First-principles data

Within GGA-PBEsol, an isolated Cu adatom on Cu(111) with in-surface Mo at a concentration of 1/4 ML (remark: the added element's arrangement is assumed) is found to have a shortest adatom–Cu bond length at the saddle point of the hop with the lowest activation energy of 2.32 Å, a saddle-point height over the outermost atom of the clean surface, lowest-energy hopping path of 1.85 Å, a Bader charge at the transition state for the most favourable hop of -0.03 e and an adatom local spin magnetic moment, magnitude, by Hirshfeld analysis at the saddle of the minimum-barrier hop of 0.05 μ_B.